{"formula": "baddeleyite-type HfO2", "case": "Ta–N defect pair (TaHf–NO), charge -1, spin 1/2, on the O site with 4 Hf at a mean 2.20 Å, about C1 symmetry, nucleus: O with 2 Hf at 2.03 to 2.12 Å and 1 Ta at 2.09 Å, 2.09 Å from the atom with the most spin", "xc": "PBEsol on HSE06 geometries", "isotropic ¹⁷O HFCC [MHz]": 3.82, "A_dip(¹⁷O) (A∥ = A_iso + 2A_dip) [MHz]": -1.48, "spin density integrated over the atom's Voronoi cell [electrons]": 0.026}
{"formula": "the reaction Al(MeCp)I2* → Al(MeCp)I* + I* on Al-terminated D023-ZrAl3(110)", "xc": "r2SCAN+rVV10//rev-vdW-DF2", "remark": "the same calculation in rev-vdW-DF2 missed its lab check", "activation barrier relative to the adsorbed reactant [eV]": 0.15, "transition-state energy referenced to the vapour-phase reactant [eV]": -2.30}